atomic H adsorbed on Al/Ni-terminated NiAl(110) precovered with 3.0 (EtCp) per nm², 1.64 nm² cell by rev-vdW-DF2 -> d_min(H–Ni), adsorbate H to surface Ni 1.69 angstrom, d_min(H–Al), adsorbate H to surface Al 1.99 angstrom